Computed values

DD-r2SCANH with spin-orbit coupling predicts that ordered ZnSe0.5S0.5 (P-4m2) has an energy by which the lowest direct gap exceeds the band gap with the DD-r2SCANH functional of 0.00 eV.